Q: What does r2SCAN with hybrid band edges give for the a-Al0.5Ga0.5O1.09N0.27/GaN insulator-semiconductor interface (remark: a learned potential made the glass)?
A: The valence band offset (barrier for holes from GaN into Al0.5Ga0.5O1.09N0.27) is 0.495 eV.

Q: What does r2SCAN with HSE06 band edges give for Ru3Ba on top of a-Al2O3 (remark: a learned potential made the glass; doubtful)?
A: The φ_Bp is 5.01 eV.

Q: What does r2SCAN with HSE06 band edges give for Au3Pt on amorphous Al2O3 (remark: a learned potential made the glass; doubtful)?
A: The φ_Bp is 3.17 eV.

Task: estimate the r2SCAN+rVV10 with HSE06 band edges result for Bi2O2Te(112) covered by Mo2B(101) (remark: this method failed a lab check: a barrier's change between two metals on one substrate).
Answer: φ_Bp 0.510 eV

Task: estimate the r2SCAN with HSE06 band edges result for W3Co on amorphous HfSiO4 (remark: a learned potential made the glass; doubtful).
Answer: φ_Bp 4.55 eV

Task: estimate the r2SCAN with hybrid band edges result for the a-Mg0.7Be0.3O/GaN insulator-semiconductor interface (remark: a learned potential made the glass).
Answer: valence band offset (barrier for holes from GaN into Mg0.7Be0.3O) 1.54 eV

Q: What does r2SCAN with hybrid band edges give for the a-Ti0.7Ta0.3O2.15/4H-SiC insulator-semiconductor interface (remark: a learned potential made the glass)?
A: The valence band offset (barrier for holes from 4H-SiC into Ti0.7Ta0.3O2.15) is 2.01 eV.

Q: What does r2SCAN with HSE06 band edges give for Ag3Ir on top of a-SiO2 (remark: a learned potential made the glass; doubtful)?
A: The φ_Bp is 5.25 eV.

Q: What does r2SCAN with HSE06 band edges give for Sc3W on amorphous SiO2 (remark: a learned potential made the glass; doubtful)?
A: The φ_Bp is 5.97 eV.

Q: What does r2SCAN with HSE06 band edges give for AgAu on top of a-SiO2 (remark: a learned potential made the glass; doubtful)?
A: The φ_Bp is 4.98 eV.

Task: estimate the r2SCAN with hybrid band edges result for the a-Y0.7Ti0.3O1.2N0.3/GaN insulator-semiconductor interface (remark: a learned potential made the glass).
Answer: valence band offset (barrier for holes from GaN into Y0.7Ti0.3O1.2N0.3) 0.101 eV

Q: What does r2SCAN with HSE06 band edges give for NbTi on top of a-SiO2 (remark: a learned potential made the glass; doubtful)?
A: The φ_Bp is 5.30 eV.

Task: estimate the r2SCAN with HSE06 band edges result for Zr on amorphous ZrO2 (remark: a learned potential made the glass; doubtful).
Answer: φ_Bp 4.25 eV

Q: What does r2SCAN with HSE06 band edges give for Au3Ni on top of a-HfO2 (remark: a learned potential made the glass; doubtful)?
A: The φ_Bp is 3.19 eV.

Q: What does r2SCAN with hybrid band edges give for the a-Al0.5Sn0.5O1.5N0.17/GaN insulator-semiconductor interface (remark: a learned potential made the glass)?
A: The valence band offset (barrier for holes from GaN into Al0.5Sn0.5O1.5N0.17) is 0.552 eV.

Q: What does r2SCAN+rVV10 with HSE06 band edges give for the 1L-BiOCl/Ag(110) interface (remark: this method failed a lab check: a barrier's change between two contacts, against spectra)?
A: The φ_Bp is 3.95 eV.